Ba₄Si₃O₁₀ (I4/mmm) was studied in PBEsol, where its volume equals 12 Å³ per atom.

V₂Pt₂Se₇Te (P3m1) (ferromagnetic) was studied in LDA, where its density of states within about 0.4 eV of the Fermi level equals 0.555 states/eV per atom, its spin polarisation near the Fermi level equals 49.44 % and its largest spin moment on one atom equals 1.217 μB.

Within SevenNet-l3i5 (machine-learned potential), Nb3Cr (C2/m) (remark: doubtful: it relaxed to a cell whose proportions differ from the given one's by over 8%) is found to have a lowest optical phonon at the zone centre (negative if imaginary) of 101.3 cm⁻¹.

Within LDA, EuCuSF (P4/nmm) (-1% uniaxial strain along [001]) is found to have a largest spin moment on one atom of 6.737 μB.

Within HSE06, BaLaFeTaO6 (I-4) (remark: doubtful: the run may have ended in a false, metastable or unconverged electronic or spin state) is found to have a calculated band gap of 0.0 eV.

Within PBEsol, Mg₄In₃Sn (P4/mmm) is found to have a volume of 22 Å³ per atom.

Fe₃CoN₄ (P4̄3m) (under biaxial strain of +1.5% in the (001) plane) was studied in AM05, where its calculated band gap equals 0.0 eV.

Within AM05, HgMoO4 (P2/c) (remark: doubtful: it includes the strain energy of another functional's geometry) is found to have an energy of formation of -1.5 eV per atom.

Sr₂ZrPbO₆ (R3) was studied in CAM-B3LYP, where its calculated band gap equals 7.0 eV.

BiNS₂F₆ (Cmmm) (+1.5% shear, axes [100] and [010]) was studied in G0W0+BSE, where its binding energy of the lowest direct exciton equals 3.055 eV and its energy of the lowest bright exciton equals 4.537 eV.

TaPt3 (Pmmn) was studied in PBEsol, where its bulk modulus equals 293 GPa.

Within HSE06, CdSnO₃ (R3̄) (external pressure of 10 GPa) is found to have a calculated band gap of 3.1 eV. Measurements on CdSnO3 (ilmenite, R-3) at ambient pressure find a band gap of 3.07 eV.